crystal, space group, system, functional, remark, ΔEf [eV]
CGe3Si2, No. 119, "neutral vacancy on the Si sublattice, pure-element reservoirs, 54-atom supercell", HSE, doubtful: it includes the strain energy of another functional's geometry, 1.49
Ti3Ta2NbRu6, P-3m1, "neutral Nb-on-Ru antisite (next to 1 Nb, 3 Ta and 4 Ti), 36-atom cell, from the pure elements", HSE, doubtful: it includes the strain energy of another functional's geometry, -0.17
silver arsenate (Ag3AsO4), No. 2, "neutral native Ag interstitial, pure-element reservoirs, 32-atom supercell", SevenNet-l3i5 (machine-learned potential), -, 1.03
PtZn2Al, P63/mmc, "neutral Pt-on-Zn antisite, 32-atom cell, from the pure elements", r²SCAN, doubtful, -0.50
BaAuAgGe2, I-4m2, "neutral Au interstitial, 25-atom cell, from the pure elements", r²SCAN, -, 1.73
Y3Cu2Ga7, R-3m, "neutral B interstitial, 48-atom cell, from the pure elements", HSE, doubtful: it includes the strain energy of another functional's geometry, 2.37
Al4CN2O, No. 121, "neutral vacancy on the C sublattice, pure-element reservoirs, 40-atom supercell", r²SCAN, -, 4.25
NbVMo8Si6 (niobium vanadium molybdenum silicide), No. 5, "neutral Nb on the Mo site, pure-element reservoirs, 32-atom supercell", GGA-PBEsol, -, -0.41
Zn-Ga-Al compound Zn3Ga3Al, No. 148, "neutral vacancy on the Al sublattice, pure-element reservoirs, 28-atom supercell", r²SCAN, doubtful, 0.34
HgSSe2Zn2, No. 119, "neutral Se on the S site, pure-element reservoirs, 30-atom supercell", PET-OMat-S+D3(BJ) (machine-learned potential), -, 0.34
Pd3S4 (palladium sulfide), No. 227, "neutral native Pd interstitial, 56-atom supercell, S-rich conditions", HSE, doubtful: it includes the strain energy of another functional's geometry, 1.19
Pt2AgTe3 (platinum silver telluride), No. 164, "neutral native Te interstitial, pure-element reservoirs, 36-atom supercell", MACE-MPA-0 (machine-learned potential), doubtful: a label or description may not fit the structure that was computed, 0.77
lithium aluminum selenide (LiAlSe2), No. 33, "neutral vacancy on the Se sublattice (site 2 of 2), pure-element reservoirs, 32-atom supercell", r²SCAN, -, 3.68
HfTa7C8 (hafnium tantalum carbide), No. 10, "neutral Hf on the Ta site (site 5 of 5), pure-element reservoirs, 32-atom supercell", HSE, doubtful: it includes the strain energy of another functional's geometry, -0.83
MgHg3Zn2Te6 (magnesium mercury zinc telluride), No. 156, "neutral vacancy on the Zn sublattice (site 1 of 2), pure-element reservoirs, 36-atom supercell", HSE, doubtful: it includes the strain energy of another functional's geometry, 3.15
SnPtS4 (tin platinum sulfide), No. 156, "neutral interstitial Ar, pure-element reservoirs, 24-atom supercell", PET-MAD-S 1.6 (machine-learned potential), doubtful: it includes the strain energy of another functional's geometry, 2.74